First-principles data

Sr3AcMn2O8 (space group No. 38) by r²SCAN+U → vib. free energy (50 K) 53 meV atom⁻¹, vib. free energy (100 K) 51 meV atom⁻¹, vib. free energy (200 K) 40 meV atom⁻¹, vib. free energy (298 K) 20 meV atom⁻¹, vib. free energy (600 K) -79 meV atom⁻¹, vib. free energy (1000 K) -267 meV atom⁻¹